## NiAg3In6 in P3m1, neutral vacant In site (Va_In) (next to 2 Ag, 6 In and 3 Ni), 30-atom cell
r2SCAN results
mean outward shift of the defect site's first shell of neighbours: -0.146 Å
largest shift of a host atom: 0.459 Å

## Pd5Si in Cmcm, Pb replacing Si (Pb_Si), 1 in 6
HSEsol results
density of states within about 0.4 eV of the Fermi level: 0.442 states/eV per atom

## K5PdO2I in P4/mmm, Sr replacing K (Sr_K) (14-fold site), 1 in 20
r2SCAN+SOC results
substitution energy: -0.48 eV

## Sc2S3 in Fddd, Au replacing Sc (Au_Sc) (site 1 of 2), 1 in 16
r2SCAN results
computed widest gap near the Fermi level: 1.009 eV
computed gap between filled and empty levels: 1.009 eV
lab value: undoped Sc2S3 (Fddd): band gap = 2.8 eV

## BaYPt2P2 (11-20) in P-3m1, 8.2 Å film
HSE06 results
work function: 3.77 eV

## TaH2 in Fm-3m
HSE06 results
remark: doubtful: it includes the strain energy of another functional's geometry
formation energy: -0.13 eV/atom

## Ba2Rh (11-20) in P-3m1, 11.1 Å film
mBEEF results
work function: 2.23 eV

## inverse Heusler Fe2CoAl (110), 9.9 Å film
PBEsol results
net magnetic moment: 1.34 μB/atom